Calculated properties

[LAK on r2SCAN geometries] diamond (Fd-3m) with As on 3.12% of the C sites (5.5×10²¹ cm⁻³), periodic array of neutral dopants, at the undoped r2SCAN lattice, no spin-orbit coupling (remark: not checked against measurements; the Fermi level is uncertain): Fermi level relative to the conduction band minimum = 0.585 eV
[r2SCAN] layered hexagonal (held flat) Zn0.67Mg0.33O with Ca on 8.33% of the cation sites, stress-free, one quasi-random Zn28Mg16Ca4O48 cell (remark: not checked against measurements): E − Ewz = 41.5 meV per formula unit
[RPBE//rev-vdW-DF2] reaction Ir(Cp)* + O* → Ir(cyclo[CCHCHCHCH])* + OH* on Ir(100) (remark: this method puts whole depositions too far uphill; an adsorbate's ring lies on the surface, and has nearly left its metal): reaction energy E_rxn, non-interacting separate adsorbates = 0.85 eV
[ωB97M-V/SMD//B3LYP-D4] the first transition state in the aqueous cleavage of the Ti-O bond of Ti(OH)3-OTi(OH)3 (a cluster model of TiO2) by NH2OH (by its O), 3 further explicit waters, etchant at 1 mol/L, a path on which the metal first binds the new group; at this point: Ti-O forms and H transfer: Wiberg bond order (WBO) of the titanium–oxygen bond to the leaving group = 1.18, IAO atomic charge at the Ti centre = 1.47 e, IAO partial charge of the leaving oxygen atom = -0.78 e, Wiberg bond index of the forming Ti–O bond = 0.12
[r2SCAN+rVV10] amorphous ZrF4, reaction Zr(hfac)3* + F* → Zr vacancy + ZrF(hfac)3(g) at a top Zr atom (originally bonded to 6 F), 1.39 nm² cell (remark: not checked against measurements; a state may be metastable; crowded by its periodic images; one site of one small amorphous model): energy cost of releasing the etch product from the surface into the gas phase = 2.86 eV
[r2SCAN] Cu substituting for Si at the coincidence interface of Si-terminated CoSi2(111) with Ti(0001), most stable site, one solute atom per 0.86 nm², matched at 7:12 surface cells, rotated by 10.9°, Ti strained by -2.2% and -2.2% (remark: an idealized interface, with no sites tried inside the Ti; the partner has distorted; the host has moments that may be an artifact; the interface was relaxed in a higher electronic state): minimum Cu-Co distance from the solute = 2.37 Å, minimum Cu-Ti distance from the solute = 2.53 Å, minimum Cu-Si distance from the solute = 2.69 Å, Bader charge of the Cu solute = -0.67 e, magnetic moment of the Cu solute (Hirshfeld) = 0.03 Bohr magnetons, copper solute atomic volume from Voronoi analysis = 12.8 Å³
[r2SCAN+rVV10] β-Si3N4(10-10) with a mixed termination of 4.5 NH2 nm⁻² and 4.5 NH nm⁻², etch step (*N)3Si(NH2) + HF(g) → (*N)2SiF(NH2) + *NH (HF breaking the Si-N back bond), 1.32 nm² supercell: interatomic distance between the newly bonded Si and F atoms in the product = 1.62 Å, interatomic distance between the newly bonded N and H atoms in the product = 1.02 Å
[RPBE//rev-vdW-DF2] CH3C(O)O* dissociation to CH2C(O)O* + H* at the (111) surface of platinum (remark: not checked against measurements): reaction energy E_rxn, non-interacting separate adsorbates = 1.05 eV
[transition-state theory on r2SCAN+rVV10] α-cristobalite SiO2(101) with 4.9 single silanols per nm², etch step (*O)3Si(CF3) + HCl(g) → (*O)3SiCl + CHF3(g) (HCl replacing CF3), 1.63 nm² cell (remark: this method missed its lab check on barriers): log10 of the forward rate constant (s⁻¹) at 25 °C, starting from the adsorbed reactant = -31.4, log10 of the forward rate constant (s⁻¹) at 250 °C, starting from the adsorbed reactant = -12.6, log10 of the forward rate constant (s⁻¹) at 600 °C, starting from the adsorbed reactant = -2.6
[DD-RSH-CAM] ordered AlSb0.125As0.875 (F-43m), Cr_i, alloy with ordered site occupancies (remark: a lower state may be missing; less sure for a partly filled d or f shell; a charge may not be stable; this method missed its lab check): E(+/2+) - E_VBM = 0.27 eV, E_CBM - E(+/2+) = 1.51 eV
[r2SCAN+rVV10] TiO2 glass, one N2 molecule, at rest in the lowest-energy site of one cell, centered 2.51 Å from the nearest atom of the pristine glass, shortest contact N–O 2.66 Å (remark: a learned potential made the glass): harmonic vibrational frequency of the guest's highest mode with the glass atoms frozen = 2480 cm-1, 2nd highest harmonic vibrational wavenumber of the guest in the rigid glass = 220 cm-1, 3rd largest harmonic wavenumber of the guest species with the host immobilized = 200 cm-1, 4th highest harmonic normal-mode frequency of the gas species with the glass network fixed = 200 cm-1, 5th highest harmonic normal-mode frequency of the gas species with the glass network fixed = 170 cm-1, 6th highest harmonic normal-mode frequency of the gas species with the glass network fixed = 70 cm-1
[PBE0-D3(BJ)/SMD//B3LYP-D4] the aqueous oxidation of the Ge-Ge bond of GeH(GeH3)2-GeH3 (a cluster model of germanium) by H2O2 with NH3, 3 further explicit waters, etchant at 1 mol/L, its parts already together, one-step oxidation (remark: this method missed its lab check; ωB97M-V's barriers for Ge and SiGe are far above those from measured etch rates): free energy of activation ΔG_act (25 °C, max. rise from reactants or any prior minimum) = 131.7 kJ/mol, log10(k_Eyring/s⁻¹) per bond at 25 °C with 1 mol/L pre-associated etchant = -10.3
[optB86b-vdW] bilayer of GaSe-type GaInSe2 (Se-In-Ga-Se from the bottom) on SnSe2 sliding from AbC AbbA to AbC BccB stacking, site letters run upward, cations lowercase and anions uppercase, layers constrained to equal in-plane lattice constants (remark: not checked against measurements): cell parameter a = 3.862 Å, change in the electrostatic potential step (top vacuum minus bottom vacuum) = -8.1 mV, reversible 2D polarisation P⊥ (half the absolute change in perpendicular dipole moment per unit area) = 0.036 pC/m
[HSE06] monoclinic HfO2 (P21/c), H_i–Ba_Hf pair, charge 0, spin 1/2, about C1 symmetry, nucleus: O with 3 Hf at 2.05 to 2.12 Å, 2.65 Å from the atom with the most spin (remark: this charge is never the stable one): ¹⁷O Fermi contact term = -6.60 MHz, ¹⁷O anisotropic hfi parameter (A∥ − a)/2 = -4.31 MHz, nuclear quadrupole coupling constant of ¹⁷O = -0.72 MHz, nuclear quadrupole coupling asymmetry η = 0.79, local spin population from Voronoi analysis = 0.024 electrons, net s-electron spin within the atom's projector augmented-wave sphere = 0.001 electrons
[HSE06] alpha-Al2O3 (R-3c), F_O–Cl_O pair, lowest-energy configuration for each charge state (remark: the pair may not be bound; its two charges lie on unlike sites or axes; not checked against measurements): E(0/2+) - E_VBM = 6.83 eV, pressure dependence of the (+2/0) level above EV, d(ET − EV)/dP = 10 meV/GPa, d[EC − ε(+2/0)]/dP = 42 meV/GPa
[LAK ΔSCF on r2SCAN geometries] a-InGaZnO (In:Ga:Zn = 1:1:4), O atom (neighbours Ga at 1.94 Å (which has 4 O), Ga at 1.97 Å (4 O), Zn at 2.05 Å (4 O), In at 2.28 Å (6 O); 3.81 Å from the defect) at an O vacancy with one H 3.6 Å away (charge -1; as H on metal; the missing O was bonded to 2 In and 2 Zn; the metals nearest to the vacant site are In at 1.8 Å, In at 2.1 Å, Zn at 2.3 Å, Zn at 2.4 Å and In at 3.5 Å) (remark: not checked against measurements; a learned potential made the glass; it may ionize in a larger cell; metals trap two of the electrons, and in HSE06 such forms are almost never as stable as charge +1; without the cell's charged background, about 0.2 eV higher per unit of positive charge): O 1s core-level binding energy shift relative to the O average in the defect-free film = 0.41 eV
[HISS] monoclinic ZrO2 (P21/c), Ba on Zr's site, net spin 1 μB at charge +1 and 0 μB at charge 0 (remark: the same atoms are lower as another defect; such values missed their lab check): emission bandwidth at 0 K for electron capture by a center of charge +1 = 0.63 eV
[B3LYP-D4/C-PCM] GaP model cluster Ga(OH)2(H2O)-PH2 at the second intermediate of its gallium–phosphorus bond cleavage by H3PO4 in aqueous medium, 1 further explicit water, etchant at 1 mol/L, a path on which the metal first binds the new group; at this point: with the bond whole and a new group other than water on the metal: distance between the central Ga and the leaving P = 2.419 Å
[HSE06 ΔSCF] 4H-SiC/SiO2 heterostructure formed on the polar faces, added Cl atom (bonded to 1 C at 1.77 Å; 0.8 Å into the amorphous SiO2 from the interface at the C face (000-1) of 4H-SiC) at a C dangling bond (backed by three Si) with added Cl (charge 0; 0.1 Å into the 4H-SiC from the interface at the C face (000-1) of 4H-SiC) in a stack (remark: atoms' shifts narrowly missed their lab check; one small model of the interface): Cl 2p3/2 XPS peak position in binding energy (4H-SiC VBM at zero, calibrated to one measured peak) = 198.02 eV
[CCSD(T)//ωB97X-D3(BJ)] the gas-phase dissociation SnF4(NH3) → SnF3(NH3) + F (remark: not checked against measurements): bond dissociation energy at 0 K = 4.94 eV
[HSE06] zincite (ZnO), P_O, spin magnetic moments of 0 and 1 μB in charge states +1 and 0, respectively (remark: one charge is never the lowest (negative U)): E(0/+) - E_VBM = 1.26 eV, E_CBM - E(0/+) = 1.29 eV
[HISS] a Si dangling bond (backed by three O) near the interface of SiO2 on Si(001) (model 4), 3.8 Å into the amorphous SiO2 from interface 1, total charge +1, reaction: Si-H + H on an anion → bare Si + H2 (remark: one path at one site in one model; the bonds that change differ from those named; the same calculation in HSE06 missed its lab check): reverse energy barrier = 0.89 eV
[HSE06] C (Fd-3m), S_C–N_C pair, charge +2, spin 1/2, about C3v symmetry, nucleus: N with 3 C at 1.49 Å and 1 S at 1.98 Å, part of the defect and with the most spin: isotropic part of the nitrogen-14 hyperfine tensor = 98.9 MHz, nitrogen-14 anisotropic hyperfine parameter (A∥ − a)/2 = 28.7 MHz, ¹⁴N quadrupole coupling constant e²qQ/h = -2.42 MHz, nuclear quadrupole coupling asymmetry η = 0.00, local spin population from Voronoi analysis = 0.454 electrons, net s-electron spin within the atom's projector augmented-wave sphere = 0.037 electrons
[HISS] H-decorated V_N near the interface between Al2O3 and GaN(0001), 1.5 Å into the GaN from its (0001) gallium-face interface with Al2O3 (interface 1) (remark: one site in one model; includes a wider rearrangement of the stack; its depth differs with its charge; not checked against measurements): energy released on binding a free H atom, with the defect in charge state 0 both before and after = 2.68 eV, energy released on binding a free H atom, with the defect in charge state -1 both before and after = 1.85 eV, energy released on binding a free H atom, with the defect in charge state -2 both before and after = 2.55 eV, binding energy relative to an isolated H atom with the Fermi level at the conduction band minimum of GaN (positive = bound) = 1.86 eV